Task: estimate the GGA-PBE result for the (100) face of polar orthorhombic ZrO₂ (film 10.6 angstroms in thickness).
Answer: conduction band minimum below the vacuum level 3.3 eV
Experiment gives ZrO2 (phase not stated) an electron affinity of 2.07 eV.

Task: estimate the r²SCAN result for a neutral tungsten monovacancy (V_W) in a sheet of WTe₂ (Te-rich environment, 36 atoms per supercell) (remark: doubtful: it includes the strain energy of another functional's geometry).
Answer: energy of formation 3.4 eV

Q: What does SevenNet-l3i5+D3(BJ) (machine-learned potential) give for silicon incorporated on the aluminum sublattice (Si_Al) (site 2 of 4) in monoclinic Al₂GaInN₄ (No. 8) (1 out of 8)?
A: The energy of substitution is 0.9 eV.

Task: estimate the r²SCAN+rVV10 result for stannite Cu2CdSnS4 (I-42m).
Answer: volume 21 Å³ per atom